Calculated properties

a mean-field microkinetic model on RPBE//rev-vdW-DF2 (worse than guessing on published processes) predicts that plasma-free ALD of Rh metal on Rh(100) with [RhCl(PF3)2]2 and CH3OH (doses: 10 Pa for 2 s then 100 Pa for 10 s, with 5 s purges) (remark: this model missed its lab check; no growth of Rh; that may be false, as this functional puts deposition too far uphill) has a net growth per cycle (GPC) of Rh at 100 °C of 0.00 atoms/nm², a net growth per cycle (GPC) of Rh at 200 °C of 0.00 atoms/nm² and a net growth per cycle (GPC) of Rh at 300 °C of 0.12 atoms/nm².